Computed values

formula, space group, method, "near-Fermi-level density of states (DOS, window half-width ≈ 0.2 eV) [states/eV per atom]", average Fermi velocity [10⁵ m/s], total energy with respect to the P-3m1 structure [meV/atom]
CuAl3, P4/mmm, PBE+D3(BJ), 0.292, 11.05, -67.55